At the r²SCAN+D3(BJ) level, monoclinic Po₃TeSe₈ [P2/m] shows a mean interatomic distance between tellurium and its 6 nearest neighbouring atoms of 2.829 Å and a mean interatomic distance between polonium and its 6 nearest neighbouring atoms of 2.879 Å.

At the r2SCAN meta-GGA level, LaIn2BiTe4 [P2/m] shows a mean interatomic distance between tellurium and its 6 nearest neighbouring atoms of 3.302 Å.